DFT results

We ran TM on a neutral vacancy on the zinc sublattice (VZn) in Sr2Rh3Zn (No. 166) (24-atom cell, from the pure elements) (remark: doubtful: it includes the strain energy of another functional's geometry) and found that its formation energy E_f is 2.5 eV. When LiBaAlF6 (No. 149) is calculated with HSE06, the calculated largest gap near EF is 9.287 eV and the calculated energy gap between occupied and unoccupied states is 9.287 eV. When the (100) surface plane of Zr2AuGe2 (No. 127) (6.8 Å film) is calculated with r2SCAN+SOC, the workfunction is 3.4 eV. We ran PBEsol on the (100) surface plane of Pt2Ni (No. 139) (4.1 Å film) and found that its workfunction is 5.1 eV. We ran PBEsol on the (101) surface plane of Mn2Co4Ga2C (No. 139) (16.8 Å film) and found that its DOS within ~0.2 eV of EF is 0.737 states/eV per atom, its spin polarization near the Fermi level is -16.00 % and its maximum atom-resolved spin moment is 2.771 μB. When MgPt3O6 (No. 65) is calculated with RS-DDH, the calculated largest gap near EF is 1.066 eV and the calculated energy gap between occupied and unoccupied states is 1.066 eV. When a (110)-oriented film of Y2RuCo (about 7 Å thick) is calculated with PBEsol, the net spin moment is 0.3 Bohr magnetons per atom. We ran HSE06 on Ti substituting for V (4-fold site) in V3C2 (Cmcm) (1 in 18) and found that its DOS within ~0.4 eV of EF is 0.317 states/eV per atom. We ran PBEsol on neutral niobium on the tungsten site (NbW) in TaNb2WP4 (No. 25) (32-atom cell, from the pure elements) and found that its formation energy E_f is -1.2 eV. When the neutral neon interstitial (Ne_{i}) in Pd2SnSe3 (No. 147) (36-atom cell) is calculated with mBEEF, the DOS within ~0.4 eV of EF is 0.461 states/eV per atom. We ran PBEsol+DMFT on the (111) surface plane of Ni6In2N (No. 225) (13.0 Å film) and found that its maximum long-time d-shell magnetic moment in the paramagnetic phase is 0.131 μB, its max. instantaneous d moment is 1.047 μB and its mass enhancement m*/m is 1.577. We ran r2SCAN+rVV10 on iron on the palladium site (FePd) (next to 4 Pd, 3 Zn and 4 Zr) in Zr2Pd4ZnAl (No. 164) (1 in 16) and found that its substitutional energy is 2.1 eV. We ran HSE06 on the (10-10) surface plane of WCoGe (No. 189) (20.7 Å film) and found that its net spin moment is 0.5 Bohr magnetons per atom. We ran vdW-DF-cx on a neutral vacancy on the calcium sublattice (VCa) in CaRhZn (No. 12) (36-atom cell, from the pure elements) (remark: doubtful: it includes the strain energy of another functional's geometry) and found that its formation energy E_f is 2.1 eV. We ran HSE06 on neutral platinum on the phosphorus site (PtP) (4-fold site) in Ca2MgPt7P3 (No. 119) (26-atom cell) and found that its DOS within ~0.4 eV of EF is 0.263 states/eV per atom. We ran LDA on antimony on the sulfur site (SbS) (next to 4 Cd) in ordered Cd0.75Hg0.25S (No. 115) (1 in 16) (remark: doubtful) and found that its cell spin magnetic moment is 0.282 μB and its maximum atom-resolved spin moment is 0.139 μB. When a neutral Al vacancy (next to 6 Al, 3 Cu and 3 Ni) in NiCuAl3 (R3m) (35-atom cell) is calculated with r2SCAN+rVV10, the DOS within ~0.4 eV of EF is 0.377 states/eV per atom. When a (100)-oriented film of CaFeC (about 12 Å thick (on the ordered crystal's own axes), with Sr for the outermost Ca) is calculated with v2-sregTM, the DOS within ~0.2 eV of EF is 0.550 states/eV per atom. When a (110)-oriented film of Zr3Ti2Zn (about 9 Å thick, with V for the outermost Ti) is calculated with HSE06, the DOS within ~0.2 eV of EF is 0.704 states/eV per atom. We ran r2SCAN on tin on the antimony site (SnSb) in Zr5Sb3As (No. 193) (1 in 12) and found that its DOS within ~0.4 eV of EF is 0.518 states/eV per atom. When As substituting for S (next to 4 Cd) in Cd4ZnS5 (I-4) (1 in 15) is calculated with r2SCAN, the a-axis length is 9.217 Å, the lattice constant c is 5.729 Å, the average distance from the impurity site to the 4 nearest atoms is 2.612 Å and the change in average atomic volume is 0.839 %. When Ti2PdSi2 (No. 127) is calculated with r2SCAN, the formation energy is -0.8 eV per atom. We ran r2SCAN on neutral platinum on the silicon site (PtSi) (5-fold site) in BaPtSi3 (No. 107) (25-atom cell) and found that its mean radial displacement of the defect's first coordination shell (positive outward) is 0.111 Å and its displacement d_max of the most displaced host atom is 0.192 Å. We ran r2SCAN on the (001) surface plane of RbAuBr4 (No. 14) (13.1 Å film) and found that its calculated minimum direct energy gap is 1.621 eV.